Crystal  Space group  Case  Functional  Atomic volume [Å³/atom]
Ti₄TaCo₃  P4/mmm, tetragonal  uniaxial [110] strain of +0.8%  PBEsol  14